Simulation summary

- K2PtAs2 (space group Cmcm), (100) surface, 12.6 Å film: PET-OMAD-S (machine-learned potential) surface energy per unit area 0.3 J/m^2
- La-Y-Sc compound La2YSc (space group R3m), (11-20) facet, film 7.0 angstroms in thickness: HSE (remark: doubtful: it includes the strain energy of another functional's geometry) surface energy per unit area 0.9 J/m^2
- ordered Ga0.75Al0.25N (space group Cm), (010) facet, film 6.3 angstroms in thickness: r²SCAN surface energy per unit area 2.1 J/m^2
- TiPo (space group P63/mmc), (11-20) surface, 7.4 Å film: r2SCAN+D3(BJ)+SOC (remark: doubtful: it includes the strain energy of another functional's geometry) surface energy per unit area 0.7 J/m^2
- ordered Ga0.5Al0.5N (space group Pna2_1), (100) facet, film 8.2 angstroms in thickness: WC (remark: doubtful: it includes the strain energy of another functional's geometry) surface energy per unit area 2.1 J/m^2
- ordered CdS0.25Se0.75 (space group C2/m), (010) facet, film 9.8 angstroms in thickness: GGA-PBEsol surface energy per unit area 0.6 J/m^2
- Pd-Zn compound PdZn3 (space group I4/mmm), (100) facet, film 3.8 angstroms in thickness: HSE (remark: doubtful: it includes the strain energy of another functional's geometry) surface energy per unit area 1.1 J/m^2
- strontium nickel fluoride (SrNiF6) (space group R-3m), (11-20) facet, film 3.6 angstroms in thickness: PBEsol+U surface energy per unit area 0.3 J/m^2
- Ca-Au-Cu compound Ca2Au2Cu (space group Immm), (100) facet, film 4.2 angstroms in thickness: TM (remark: doubtful: it includes the strain energy of another functional's geometry) surface energy per unit area 1.1 J/m^2
- I2PdSe (space group P-1), (010) facet, film 19.0 angstroms in thickness: r²SCAN (remark: doubtful: it includes the strain energy of another functional's geometry) surface energy per unit area 0.4 J/m^2
- ZrIrP (space group Pnma), (100) surface, 16.2 Å film: r2SCAN+SOC (remark: doubtful: it includes the strain energy of another functional's geometry) surface energy per unit area 2.5 J/m^2
- francium potassium yttrium bromide (Fr2KYBr6) (space group Fm-3m), (110) facet, film 16.5 angstroms in thickness: HSE surface energy per unit area 0.1 J/m^2
- CdHgSSe (space group P3m1), (11-20) facet, film 10.6 angstroms in thickness: DFT-LDA (remark: doubtful: it includes the strain energy of another functional's geometry) surface energy per unit area 0.3 J/m^2
- BaH4O2Br2 (space group C2/c), (001) surface, 3.8 Å film: r2SCAN+D3(BJ)-ATM surface energy per unit area 0.3 J/m^2
- FePd6Zn5 (space group C2/m), (100) surface, 19.6 Å film: PET-OMat-S (machine-learned potential) surface energy per unit area 1.1 J/m^2
- Cr-Ir compound CrIr3 (space group Pm-3m), (111) facet, film 8.7 angstroms in thickness: r²SCAN (remark: doubtful) surface energy per unit area 2.6 J/m^2
- Sr-Zn compound Sr4Zn (space group I4/m), (001) facet, film 8.0 angstroms in thickness: GGA-PBEsol surface energy per unit area 0.5 J/m^2
- zirconium titanium nitride (ZrTiN) (space group C2/m), (001) facet, film 19.7 angstroms in thickness: HSE (remark: doubtful: it includes the strain energy of another functional's geometry) surface energy per unit area 1.9 J/m^2
- titanium zinc antimonide (Ti5ZnSb2) (space group I4/mcm), (101) facet, film 9.2 angstroms in thickness: HSE (remark: doubtful: it includes the strain energy of another functional's geometry) surface energy per unit area 1.6 J/m^2
- Ti-Ni-Al compound TiNiAl2 (space group P4/mmm), (110) facet, film 4.0 angstroms in thickness: r²SCAN (remark: doubtful: it includes the strain energy of another functional's geometry) surface energy per unit area 1.8 J/m^2
- hafnium telluride (Hf2Te) (space group C2/m), (100) facet, film 22.6 angstroms in thickness: HSE (remark: doubtful: it includes the strain energy of another functional's geometry) surface energy per unit area 0.9 J/m^2
- Y-Hf-Ga compound Y2HfGa2 (space group P4/mbm), (100) facet, film 7.3 angstroms in thickness: HSE12s (remark: doubtful: it includes the strain energy of another functional's geometry) surface energy per unit area 1.7 J/m^2
- Hf-Ti-In compound Hf3TiIn (space group Cmcm), (001) facet, film 8.7 angstroms in thickness: r²SCAN surface energy per unit area 1.7 J/m^2
- Mn-Fe-Pt-Ni compound MnFe2PtNi2 (space group P4mm), (110) facet, film 3.7 angstroms in thickness: HISS (remark: not the ground state; doubtful: it includes the strain energy of another functional's geometry) surface energy per unit area 1.6 J/m^2
- Mg-Ga-Al compound MgGa2Al2 (space group I4/mmm), (100) facet, film 8.2 angstroms in thickness: rMS-RPBEl (remark: doubtful: it includes the strain energy of another functional's geometry) surface energy per unit area 0.8 J/m^2
- zirconium iridium silicide (ZrIrSi) (space group Pnma), (100) facet, film 9.8 angstroms in thickness: MACE-MPA-0 (machine-learned potential) surface energy per unit area 2.4 J/m^2
- yttrium nickel arsenide (Y2NiAs2) (space group P6_3/mmc), (11-20) facet, film 6.1 angstroms in thickness: r²SCAN surface energy per unit area 1.5 J/m^2
- Cl4Cs2O2Pu (space group C2/m), (001) facet, film 11.8 angstroms in thickness: vdW-DF2 (remark: doubtful: it includes the strain energy of another functional's geometry) surface energy per unit area 0.1 J/m^2
- gallium aluminum phosphide (GaAl2P3) (space group P31m), (10-10) facet, film 17.3 angstroms in thickness: PET-OMat-S (machine-learned potential) surface energy per unit area 0.7 J/m^2
- pyrite-type FeTe2, (001) facet, film 15.4 angstroms in thickness: PET-OMat-S (machine-learned potential) surface energy per unit area 0.6 J/m^2
- ordered YTe0.5S0.5 (space group P6_3/mmc), (11-20) facet, film 4.0 angstroms in thickness: GGA-PBEsol surface energy per unit area 0.9 J/m^2
- double perovskite La2MnNiO6 (space group P2_1/c), (010) facet, film 8.1 angstroms in thickness: HSE surface energy per unit area 1.3 J/m^2